We ran r2SCAN+rVV10 on the reaction P-O + H2 → P-H + H-O of one molecule with one P-O bond in Si32P4O74 model of phosphosilicate glass with one phosphorus atom per eight silicon atoms (at one 1.58 Å bond picked for a low transition state, with the attacked P bonded to 4 O, and the leaving O to 1 P and 1 Si at an angle of 143° to the bond, in the product) (remark: the glass is a bond-switching model) and found that its P···O separation of the attacked centre and the leaving atom is 3.40 Å, its separation between the P under attack and the incoming molecule's attacking H is 1.39 Å, its d(H_attacking–H_transferred) is 4.97 Å and its O(leaving)–H(transferred) distance is 0.98 Å.
When the reaction P-O + H2O → P-OH + H-O of one molecule with one P-O bond in BPSG oxide with atomic ratios B/Si = 3/14 and P/Si = 2/14 (simulation cell Si28B6P4O75) (in the product state for a representative 1.56 Å P–O bond, attacked P coordinated by 4 O, leaving O by 1 P and 1 Si at 151° to the bond) is calculated with r2SCAN+rVV10 (remark: the glass is a bond-switching model), the P···O separation of the attacked centre and the leaving atom is 3.55 Å, the d(P–O) between the attacked atom and the O from the molecule is 1.57 Å, the separation between the incoming molecule's O and the transferred H is 3.97 Å and the O(leaving)–H(transferred) distance is 0.99 Å.